We ran PBEsol on As substituting for Ge in Si3C2Ge (P3m1) (1 in 4) and found that its density of electronic states g(E) within roughly 0.4 eV on either side of the Fermi level is 0.244 states/eV per atom. When CaZn2AsBi (P3m1, no. 156) is calculated with PBE, the density of electronic states g(E) within roughly 0.4 eV on either side of the Fermi level is 0.098 states/eV per atom. We ran PBE on the neutral V_N defect in TiHf2CN2 (I4/mmm, no. 139) (30-atom cell) and found that its density of electronic states g(E) within roughly 0.4 eV on either side of the Fermi level is 0.290 states/eV per atom. When Co4NbTa (P-3m1, no. 164) is calculated with SCAN, the density of electronic states g(E) within roughly 0.4 eV on either side of the Fermi level is 1.290 states/eV per atom, the electron spin polarization in an energy window around EF is -14.77 % and the largest local magnetic moment (spin contribution) is 1.647 Bohr magnetons. When Cu substituting for Ir in SrIr2 (Fd-3m) (1 in 16) is calculated with r2SCAN, the density of electronic states g(E) within roughly 0.4 eV on either side of the Fermi level is 0.775 states/eV per atom. When C15 Pd2Sr is calculated with r2SCAN+rVV10, the density of electronic states g(E) within roughly 0.4 eV on either side of the Fermi level is 0.401 states/eV per atom. When FeNi2 (I4/mmm) is calculated with PBE, the density of electronic states g(E) within roughly 0.4 eV on either side of the Fermi level is 0.984 states/eV per atom, the electron spin polarization in an energy window around EF is -52.20 % and the largest local magnetic moment (spin contribution) is 2.689 Bohr magnetons. When Ni2SbTe2 (P63/mmc, no. 194) is calculated with PBE, the density of electronic states g(E) within roughly 0.4 eV on either side of the Fermi level is 0.532 states/eV per atom. When Cu substituting for Fe in FeCo2Ni (P4/mmm) (25% Cu) is calculated with PBEsol, the density of electronic states g(E) within roughly 0.4 eV on either side of the Fermi level is 1.088 states/eV per atom, the electron spin polarization in an energy window around EF is -52.19 %, the total spin magnetic moment of the cell is 22.65 Bohr magnetons and the largest local magnetic moment (spin contribution) is 2.559 Bohr magnetons. We ran PBEsol on Ir5Ru3 (Amm2, no. 38) and found that its density of electronic states g(E) within roughly 0.4 eV on either side of the Fermi level is 1.003 states/eV per atom. We ran PBE on the neutral V_Al defect (next to 8 Al, 2 Nb and 2 Ti) in Al6NbTi (C2/m, no. 12) (24-atom cell) and found that its density of electronic states g(E) within roughly 0.4 eV on either side of the Fermi level is 0.486 states/eV per atom. We ran LDA on a nanosheet of Fe2AsI and found that its density of electronic states g(E) within roughly 0.4 eV on either side of the Fermi level is 0.665 states/eV per atom, its electron spin polarization in an energy window around EF is -1.75 % and its largest local magnetic moment (spin contribution) is 2.507 Bohr magnetons.